DFT results

Sc4Mg5Ag2 (P2/m) was studied in r2SCAN (remark: elastically unstable), where its crystal density equals 3.48 g cm⁻³. KLiRuF6 (P312, #149) was studied in r2SCAN, where its crystal density equals 3.17 g cm⁻³. Within r2SCAN+U, LaBi3Fe4O12 (Pm, #6) is found to have a crystal density of 8.11 g cm⁻³. HfTiMoO6 (P4_2nm, #102) was studied in r2SCAN+U, where its crystal density equals 6.70 g cm⁻³. Experiment gives Bi2(SO4)3 (phase not stated) a density of 5.08 g/cm³. Bi2(SO4)3 (C2/c, #15) was studied in r2SCAN, where its crystal density equals 4.01 g cm⁻³. Y2CuGe4 (Amm2, #38) was studied in r2SCAN, where its crystal density equals 6.43 g cm⁻³. SmNiSb2 (P4/nmm, #129) was studied in r2SCAN, where its crystal density equals 8.18 g cm⁻³. Within r2SCAN+rVV10, Bi3AsS6 (Cmc21) is found to have a crystal density of 5.82 g cm⁻³. CaAg7F12 (Immm) was studied in r2SCAN, where its crystal density equals 5.57 g cm⁻³. Experiment gives Cs (phase not stated) a density of 1.9 g/cm³ (solid phase). Within r2SCAN, Cs (Fm-3m, #225) is found to have a crystal density of 1.77 g cm⁻³. Within r2SCAN, Rb3ScF6 (Fm-3m) (remark: elastically unstable) is found to have a crystal density of 3.48 g cm⁻³. Ba2SnBiAs (P2_1/m, #11) was studied in r2SCAN+rVV10 (remark: elastically unstable), where its crystal density equals 5.73 g cm⁻³.